Calculated properties

alpha-Al₂O₃, interstitial ruthenium, charge -1, spin 1/2, about C1 symmetry, nucleus: O with 3 Al at 1.83 to 1.93 Å and 1 Ru at 2.25 Å, 2.25 Å from the atom with the most spin
functional: HSE06 hybrid DFT
remark: this charge is never the stable one
net p-electron spin within the atom's projector augmented-wave sphere: 0.059 electrons

AlN, aluminum-site sodium, charge +2, spin 1, about C3v symmetry, nucleus: N with 4 Al at 1.86 to 1.90 Å, 2.86 Å from the atom with the most spin, mean of 6 alike
functional: HSE06 hybrid DFT
remark: the ground state is unsure; may be spin-contaminated
net p-electron spin within the atom's projector augmented-wave sphere: 0.038 electrons